At the r2SCAN+rVV10 level, an unsupported (001) slab of rutile TiO2 (space group P42/mnm) containing 10 cation layers (2×2 in-plane cell, uptake of 2 NH3 per face per 84 Å²) (remark: not checked against measurements) shows a specific surface energy (mean of both faces, relative to the crystal and free NH3 at 0 K) of 1.2 J/m2.

According to LDA on r2SCAN+rVV10 geometries, a free-standing (010) slab of monoclinic (P21/c) HfO2 with 6 cation layers (each surface carrying 1 added HF per 26 Å²) (remark: not checked against measurements) has a specific surface energy (mean of both faces, relative to the crystal and free HF at 0 K) of 0.4 J/m2, an energy measured from the monoclinic (P21/c) bulk and a reservoir of free HF at 0 K of 96.2 meV per cation and a reaction energy per HF taken up by the bare film (negative if exothermic) of -2.272 eV.

According to LDA on r2SCAN+rVV10 geometries, a freestanding (101)-oriented Hf0.5Zr0.5O2 thin film 6 cation layers thick, cut from the ferroelectric orthorhombic Pca2_1 phase (polar axis: c, ordering: alternate Hf/Zr planes, positive face: F⁻ added, negative face: O → F, count on each face: 1 per 37 Å² cell) (remark: not checked against measurements) has a specific surface energy (mean of both faces, relative to the crystal and free HF and H2O at 0 K) of 1.2 J/m2, a ΔE vs. bulk m-phase (P21/c) and free HF and H2O at 0 K of 493.4 meV per cation, an energy of the uncleaved crystal above the bulk monoclinic phase (space group P21/c) of 43.3 meV per cation, a ΔE per added surface charge pair vs. the bare slab (HF consumed, H2O released, ΔE < 0 is favorable) of -4.243 eV and an E_vac(P+ face) − E_vac(P− face) of -0.32 eV.

According to LDA on r2SCAN+rVV10 geometries, a free-standing (001) slab of monoclinic (P21/c) ZrO2 with 6 cation layers (+3% equibiaxial strain, adsorbate-free) (remark: not checked against measurements) has a specific surface energy (mean of both faces, relative to the equally strained crystal) of 1.8 J/m2, an E − E_bulk(monoclinic P21/c, unstrained) of 654.7 meV per cation, a relative energy of the identically strained bulk counterpart (unstrained monoclinic P21/c bulk taken as zero) of 119.9 meV per cation and an abs(E_vac(top face) − E_vac(bottom face)) of 0.00 eV.